Calculated properties

1. clean Ir(111), band of the in-plane vibration of H bonded to three Ir (the lower in wavenumber of 2 such; one mode per cell) at the reacting site before the step F* + H* → HF (earlier: HF dissociates at a bond to H), computational cell 1.0 nm² in area: rev-vdW-DF2 (remark: such values missed their lab check in r2SCAN+rVV10) harmonic wavenumber 594 cm-1